Simulation summary

Within DD-RSH-CAM, K incorporated on the Mo sublattice (K(Mo)) in 2H-molybdenum disulfide is found to have a nearest-neighbour K–S distance, charge state 0 of 2.60 angstrom, a K off-site displacement, q = 0 of 0.59 angstrom, a nearest-neighbour K–S distance, charge state -1 of 2.62 angstrom, a K off-site displacement, q = -1 of 0.40 angstrom, a nearest-neighbour K–S distance, charge state -2 of 2.67 angstrom and a K off-site displacement, q = -2 of 0.04 angstrom.